DFT results

Crystal; Space group; System; Functional; Remark; Result
tetragonal CoFe7; I4/mmm; Vac(Co)⁰, biaxially strained by -2.4% in the (001) plane, supercell of 32 atoms, cobalt-rich; PBE; doubtful: it includes the strain energy of another functional's geometry; formation energy E_f 1.81 eV
(010)-oriented monoclinic ordered Sn0.5Ge0.5Se0.5Te0.5 surface; Cm; d_slab = 6.3 Å; PBE; -; calculated band gap Eg 0.49 eV
cubic Cs3AlF6; Fm-3m; (110) surface, 13.0 Å film; PBEsol; -; valence band maximum below the vacuum level 6.50 eV
tetragonal ZnHg2SeTe2; I-4m2; -; SevenNet-0+D3(BJ) (machine-learned potential); -; volume 31.0 A^3/atom
(001)-oriented o-RuZrP surface; -; d_slab = 10.9 Å; PBEsol; -; "mean nearest-neighbour distance 2.467 Å; slab thickness d between the centres of the outermost atoms 9.696 Å; shortest nearest-neighbor distance 2.320 Å"
(010)-oriented orthorhombic ZrGe2 surface; Cmcm; d_slab = 7.4 Å; PBEsol; -; surface formation energy 1.45 J m⁻²
orthorhombic MoWNbSi6; Fmm2; Vac(Si)⁰ (next to 1 Mo, 3 Nb, 5 Si and 1 W), 27-atom host supercell, chemical potentials taken from the elemental phases; PBEsol; -; formation energy E_f 3.26 eV
rhombohedral ordered Ga0.5Al0.5P0.5As0.5; R3m; -; r²SCAN; -; "a 3.936 Å; lattice parameter c 19.29 Å"
(11-20)-oriented rhombohedral ordered Cs0.5Rb0.5I surface; R-3m; d_slab = 8.1 Å; PBE; -; "mean nearest-neighbour distance 3.730 Å; slab thickness d between the centres of the outermost atoms 5.412 Å; shortest nearest-neighbor distance 3.660 Å"
monoclinic Ag3KSe2; C2/m; Vac(Se)⁰ (site 2 of 2), 36-atom host supercell, chemical potentials taken from the elemental phases; MACE-MPA-0 (machine-learned potential); -; formation energy E_f 1.71 eV
monoclinic VNbMn2O7; Cm; -; PBEsol; -; "calculated density 4.261 g/cc; mean nearest-neighbour distance 1.832 Å; a 6.468 Å; b-axis lattice constant 8.704 Å; lattice parameter c 5.178 Å; conventional-cell β 102.1 deg"
hexagonal NbTa2N3; P-62m; -; PBEsol; -; DOS within ~0.2 eV of EF 0.127 states/eV per atom